Se-site Cl (site 2 of 7) in Hf₄Se₇Te in P3m1 (14.3% Cl doping) was studied in r2SCAN+D3(BJ), where its electronic density of states near the Fermi level (within about 0.4 eV) equals 0.260 states/eV per atom.

Within r2SCAN, a neutral Ga-on-Cu antisite in Hf2FeIr2CuGa2 in P-4m2 (32-atom cell) is found to have an electronic density of states near the Fermi level (within about 0.4 eV) of 0.504 states/eV per atom, an electron spin polarization in an energy window around EF of 3.10 %, a net magnetic moment of the simulation cell (spin only) of 4.95 μ_B and a highest spin moment of any atom of 1.726 μ_B.

Within HSE06, Al-site Pb in Y₃AlN in Pm3̄m (1 out of 7) is found to have an electronic density of states near the Fermi level (within about 0.4 eV) of 0.362 states/eV per atom.

Within MS-B86bl, a neutral vacancy on the Au sublattice in Pt₄AuCu in P4/mmm (periodic cell with 24 atoms) is found to have an electronic density of states near the Fermi level (within about 0.4 eV) of 1.152 states/eV per atom.

Within r2SCAN, a neutral vacancy on the Mg sublattice in BaCaMgZn in F4̄3m (periodic cell with 32 atoms) is found to have an electronic density of states near the Fermi level (within about 0.4 eV) of 0.845 states/eV per atom.

AuCu₃ in P6₃/mmc was studied in r2SCAN-L, where its electronic density of states near the Fermi level (within about 0.4 eV) equals 0.322 states/eV per atom.

Within LDA (VWN), Hf₃Si₂ in P4/mbm is found to have an electronic density of states near the Fermi level (within about 0.4 eV) of 0.673 states/eV per atom.

A neutral vacancy on the Mn sublattice (12-fold site) in Mn₄C in Pm3̄m (periodic cell with 40 atoms) was studied in HSE03, where its electronic density of states near the Fermi level (within about 0.4 eV) equals 0.569 states/eV per atom, its electron spin polarization in an energy window around EF equals -56.07 %, its net magnetic moment of the simulation cell (spin only) equals 115.3 μ_B and its highest spin moment of any atom equals 4.250 μ_B.

Within r2SCAN+SOC, a neutral Rh vacancy in ScHfRhZn in F-43m (32-atom cell) is found to have an electronic density of states near the Fermi level (within about 0.4 eV) of 0.658 states/eV per atom.

Nb-site Sc (next to 3 In, 12 Mn and 1 Nb) in Nb₃Mn₇FeIn in P3m1 (1 out of 9) was studied in PBEsol, where its electronic density of states near the Fermi level (within about 0.4 eV) equals 1.216 states/eV per atom.

Ta₆FeGa₂ in P6̄2m was studied in r2SCAN, where its electronic density of states near the Fermi level (within about 0.4 eV) equals 0.566 states/eV per atom.

Within r2SCAN, CuInGe2O6 in R3 is found to have an electronic density of states near the Fermi level (within about 0.4 eV) of 0.666 states/eV per atom.

A neutral C vacancy (next to 2 Nb and 4 Ta) in HfTa4Nb2C7 in C2/m (28-atom cell) was studied in PBEsol, where its electronic density of states near the Fermi level (within about 0.4 eV) equals 0.333 states/eV per atom.

Within optPBE-vdW, a neutral vacancy on the In sublattice in AuCu₂In in I4̄m2 (periodic cell with 36 atoms) is found to have an electronic density of states near the Fermi level (within about 0.4 eV) of 0.298 states/eV per atom.

Within HSE06, Sb-site Cd in BaAuSbSe₃ in P2₁/m (1 out of 4) is found to have an electronic density of states near the Fermi level (within about 0.4 eV) of 0.053 states/eV per atom.

Within r2SCAN, Ge substituting for Al in Fe5Al2Si in Fmmm (1 in 8) (remark: doubtful: the cells may be in different spin or electronic states, so their differences needn't come from the stated change) is found to have an electronic density of states near the Fermi level (within about 0.4 eV) of 0.609 states/eV per atom, an electron spin polarization in an energy window around EF of 1.07 %, a net magnetic moment of the simulation cell (spin only) of 0.228 μ_B and a highest spin moment of any atom of 2.642 μ_B.

Within PBEsol, Ti₂W₂AlC₃ in P6̄m2 is found to have an electronic density of states near the Fermi level (within about 0.4 eV) of 0.507 states/eV per atom, an isotropic shear modulus μ (Hill approximation) of 136.1 GPa, a modulus of elasticity (Hill average) of 338.6 GPa, an elastic stiffness constant C11 of 404.5 GPa, an elastic stiffness constant C12 of 115.6 GPa and an elastic stiffness constant C13 of 142.0 GPa.

Within HSE06, a neutral Au-on-Y antisite defect in Y₂Pt₃AuAl₄ in P4̄m2 (periodic cell with 30 atoms) is found to have an electronic density of states near the Fermi level (within about 0.4 eV) of 0.437 states/eV per atom.

Mo-site W (14-fold site) in Mo₅Cr₄ in I4/mmm (20% W doping) was studied in HSE06, where its electronic density of states near the Fermi level (within about 0.4 eV) equals 0.462 states/eV per atom.

Au₂Ag₃ in C2/m was studied in vdW-DF-C09 (remark: doubtful: the k-mesh, or the interpolation on it, may be too coarse), where its electronic density of states near the Fermi level (within about 0.4 eV) equals 0.259 states/eV per atom.

Within LDA, Yb₂GdIn₃ in P3̄m1 is found to have an electronic density of states near the Fermi level (within about 0.4 eV) of 3.927 states/eV per atom, an electron spin polarization in an energy window around EF of -16.84 % and a highest spin moment of any atom of 6.941 μ_B.

Ni substituting for Zn (site 1 of 3) in Mg3La2Zn3 in R3m (1 in 12) was studied in BEEF-vdW, where its electronic density of states near the Fermi level (within about 0.4 eV) equals 0.505 states/eV per atom.

A neutral Au vacancy (4-fold site) in La2RhAu3Zn4 in P-4m2 (30-atom cell) was studied in r2SCAN, where its electronic density of states near the Fermi level (within about 0.4 eV) equals 0.574 states/eV per atom.

Within AM05, Ta substituting for Ni (14-fold site) in Ti3Ni4 in R-3 (1 in 16) is found to have an electronic density of states near the Fermi level (within about 0.4 eV) of 1.016 states/eV per atom.